We ran r²SCAN+rVV10 on BaPdCu [Imma, no. 74] and found that its net moment is 0.00 μB/atom.
We ran rev-vdW-DF2 on SrSn2As2 [R-3m] and found that its net moment is 0.00 μB/atom.
When HgScInSnS6 [P2/c, no. 13] is calculated with r²SCAN+rVV10, the net moment is 0.00 μB/atom.
We ran r2SCAN on Os3IrSi4 [R3, no. 146] (remark: the magnetic order is undecided) and found that its net moment is 0.11 μB/atom.
We ran r2SCAN on LaAgGaTaO6 [P21] and found that its net moment is 0.00 μB/atom.
When NiIrO3 [R3c, no. 161] is calculated with r2SCAN, the net moment is 0.20 μB/atom.
We ran r²SCAN+rVV10 on Cs4Zr5O12 [P-3m1] and found that its net moment is 0.00 μB/atom.
We ran r2SCAN on RbBa2La18Cu32Au6 [R-3m] and found that its net moment is 0.00 μB/atom.
When Li8MgNi [P4mm, no. 99] is calculated with r2SCAN (remark: the magnetic order is undecided), the net moment is 0.01 μB/atom.
We ran r2SCAN on Ba4Ce3O9(O2) [P-1, no. 2] and found that its net moment is 0.00 μB/atom.
When Ba16CuAl6NbSb8S40 [P1, no. 1] is calculated with HSEsol, the net moment is 0.00 μB/atom.
When Ti2Pd5 [C2/c, no. 15] is calculated with r2SCAN, the net moment is 0.00 μB/atom.